Computed values

When 6H-Ba3CaRu2O9 is calculated with r²SCAN, the percent change in lattice parameter a per 1% change in volume is 0.31 and the percent change in lattice parameter c per 1% change in volume is 0.37.
When ε-Cu3Sn in Pmmn is calculated with r²SCAN, the percent change in lattice parameter a per 1% change in volume is 0.21, the percent change in lattice parameter b per 1% change in volume is 0.35 and the percent change in lattice parameter c per 1% change in volume is 0.44.
We ran r²SCAN+rVV10 on ordered Bi2Te1.5Se1.5 in R3m and found that its percent change in lattice parameter a per 1% change in volume is 0.16 and its percent change in lattice parameter c per 1% change in volume is 0.68.
We ran r²SCAN on the yttrium germanide Y5Ge3 in P63/mcm and found that its percent change in lattice parameter a per 1% change in volume is 0.27 and its percent change in lattice parameter c per 1% change in volume is 0.46.
When the gadolinium tungsten oxide Gd6WO12 in R-3 is calculated with r²SCAN, the percent change in lattice parameter a per 1% change in volume is 0.33 and the percent change in lattice parameter c per 1% change in volume is 0.34.
When Zr5Sn3P in P63/mcm is calculated with r²SCAN, the percent change in lattice parameter a per 1% change in volume is 0.28 and the percent change in lattice parameter c per 1% change in volume is 0.44.
We ran r²SCAN on YMgIn intermetallic in P-62m and found that its percent change in lattice parameter a per 1% change in volume is 0.36 and its percent change in lattice parameter c per 1% change in volume is 0.28.
We ran r²SCAN on BaBAsO5 in P3121 and found that its percent change in lattice parameter a per 1% change in volume is 0.39 and its percent change in lattice parameter c per 1% change in volume is 0.23.
When rhombohedral Al4C3 in R-3m is calculated with r²SCAN, the percent change in lattice parameter a per 1% change in volume is 0.33 and the percent change in lattice parameter c per 1% change in volume is 0.35.
We ran r²SCAN on the copper aluminum tin sulfide CuAlSnS4 in Imma and found that its percent change in lattice parameter a per 1% change in volume is 0.35, its percent change in lattice parameter b per 1% change in volume is 0.33 and its percent change in lattice parameter c per 1% change in volume is 0.32.
When LuRe2 intermetallic in P63/mmc is calculated with r²SCAN, the percent change in lattice parameter a per 1% change in volume is 0.33 and the percent change in lattice parameter c per 1% change in volume is 0.34.
When inverse spinel Mg2TiO4 in Imma is calculated with r²SCAN, the percent change in lattice parameter a per 1% change in volume is 0.38, the percent change in lattice parameter b per 1% change in volume is 0.28 and the percent change in lattice parameter c per 1% change in volume is 0.34.